Computed values

r2SCAN+rVV10 run on magnesium indium gallium iodide (Mg2InGaI6) (space group P21/m) finished: computed band gap = 2.4 eV
r2SCAN meta-GGA run on aluminum niobium oxide (AlNbO3) (space group P-62m), (11-23) surface (remark: may be polar) finished: surface energy = 2.1 J/m²
r2SCAN meta-GGA run on MoNi10B3 (space group Fm-3m) finished: shear modulus = 93 GPa, Young's modulus = 249 GPa
r2SCANh run on Zn16TiSi15N32 (space group P1) finished: computed band gap = 4.6 eV